First-principles data

| Crystal | Symmetry | Theory | Result |
|---|---|---|---|
| Y-Rh-Bi compound Y4RhBi | P21/m | r2SCAN meta-GGA | elastic constant C66 9.4 GPa; elastic constant C25 -1.5 GPa |
| Ba-Mg-Zn-Al compound Ba2MgZn4Al3 | P-4m2 | r2SCAN meta-GGA | elastic constant C12 11.2 GPa |